r2SCAN, from the optical spectrum run on Sc3CO2 (Immm) finished: plasma energy of the free electrons = 4.85 eV
r2SCAN+rVV10 run on IrW2B2 (Immm) finished: shear modulus = 182 GPa, Young's modulus = 468 GPa